crystal	symmetry	case	theory	remark	result
Li6 Pb2 Pt1	P-62m	antimony-for-lead substitution, site fraction 1/6	GGA-PBEsol	doubtful: the cells may differ in a second way, such as a distortion that only some of them made, so their differences needn't come from the stated change	avg. dopant–NN distance (11 neighbors) 2.921 angstrom
Al12 Cu1 Ru1	Amm2	cadmium-for-aluminum substitution (next to 9 Al and 2 Ru), site fraction 1/48	r²SCAN	-	avg. dopant–NN distance (11 neighbors) 2.919 angstrom; ΔV_atom/V_atom 0.834 %